Calculated properties

GaN, complex of a boron dopant on a gallium site and an iron dopant on a gallium site, charge 0, spin 5/2, about C1 symmetry, nucleus: Ga with 4 N at 1.95 to 1.96 Å, 3.21 Å from the atom with the most spin by PBEsol on HSE06 geometries => nuclear quadrupole coupling constant (NQCC) of gallium-69 3.78 MHz, spin density integrated over the atom's Voronoi cell 0.013 electrons
monoclinic Ga₂O₃, complex of a calcium dopant on a gallium site and the gallium vacancy, charge -1, spin 1/2, on the Ga site with 4 O at a mean 1.84 Å and the Ga site with 6 O at a mean 2.00 Å, about C1 symmetry, nucleus: Ga with 4 O at 1.80 to 1.97 Å, 2.71 Å from the atom with the most spin by PBEsol on HSE06 geometries => nuclear quadrupole coupling constant (NQCC) of gallium-69 43.9 MHz, spin density integrated over the atom's Voronoi cell -0.001 electrons